When MnCu7Sb4 (manganese copper antimonide) (space group Amm2) is calculated with DFT-PBEsol, the electronic DOS in a window of about ±0.4 eV centered on the Fermi energy is 0.404 states/eV per atom, the DOS spin polarization near EF is -15.97 % and the largest atomic spin magnetic moment is 3.042 μ_B.
We ran r2SCANh on ordered Sn0.2Si0.3Ge0.5 (space group R3m) (sheared by +6.75% between the [010] and [001] axes) and found that its computed energy band gap is 0.00 eV.
When Li2NbBiO6 (lithium niobium bismuth oxide) (space group R3) is calculated with SevenNet-l3i5 (machine-learned potential), the lowest ω_opt(Γ) (< 0 if imaginary) is 107.0 cm^-1.
We ran DFT (LDA) on HfTi2SiO8 (space group Pm) (remark: doubtful: the differences between the cells may be largely numerical noise or rounding) and found that its electron band mass is 1.04 m0.
We ran DFT (r2SCAN) on wurtzite BeTe (space group P63mc) and found that its B0 is 60 GPa. Experimentally, BeTe (F-43m) has a bulk modulus of 66.8 GPa.
We ran r2SCAN+D3(BJ) on MoSSe (space group P3m1) and found that its formation enthalpy is -0.89 eV atom⁻¹.
When ScIn2Fe3O9 (space group Cmc21) is calculated with PBE+U, the formation enthalpy is -2.15 eV atom⁻¹.
When BaFeCoAs2 (barium iron cobalt arsenide) (space group I-4m2) is calculated with DFT-PBE, the computed energy band gap is 0.00 eV.
We ran DFT-PBEsol on GaAlNAs (space group P3m1) and found that its lowest ω_opt(Γ) (< 0 if imaginary) is 83.24 cm^-1.
We ran DFT-PBEsol on the Co-Pt-Cu compound CoPtCu (space group P3m1) (biaxially strained by +3% in the (0001) plane) and found that its electronic DOS in a window of about ±0.2 eV centered on the Fermi energy is 1.075 states/eV per atom, its mean Fermi speed is 3.200 10⁵ m/s, its DOS spin polarization near EF is -63.22 % and its largest atomic spin magnetic moment is 1.828 μ_B.
When the K-Co-Ni-In compound KCoNiIn9 (space group P-6m2) (biaxially strained by +2.4% in the (10-10) plane) is calculated with PET-MAD-S 1.6 (machine-learned potential), the energy difference ΔE with respect to the unstrained lattice is 7.039 meV per atom and the mean in-plane stress (negative in compression) is 1.916 GPa.
When CdZn3S4 (space group Amm2) is calculated with DFT-PBEsol, the formation enthalpy is -0.70 eV atom⁻¹.